Crystal, Space group, Functional, Remark, Result
Cu3Ge, Pm-3m, rVV10, doubtful: it includes the strain energy of another functional's geometry, formation energy from the elements 0.08 eV per atom
Sr4Ga6O12Te, I-43m, MACE-MPA-0 (machine-learned potential), -, formation energy from the elements -2.34 eV per atom
GeSe2O6, P21/c, PBEsol, -, cell volume per atom 14.0 Å³/atom
K2CaI2Br2, Cm, SevenNet-l3i5+D3(BJ) (machine-learned potential), -, bulk modulus K 15 GPa
ordered Mg0.5Hg0.25Zn0.25S, P3m1, r2SCAN, -, static relative permittivity 9.4
NaTlSe2, R-3m, N12-SX, -, calculated E_gap 0.75 eV
Hf2ZrVN4, P3m1, WC, -, calculated E_gap 0.00 eV
YCo4Ga, F-43m, LDA, doubtful, formation energy from the elements -0.23 eV per atom